Simulation summary

Task: estimate the rVV10 result for Ge1 S4 Sn1 (space group P2₁).
Answer: electron band mass 0.35 m0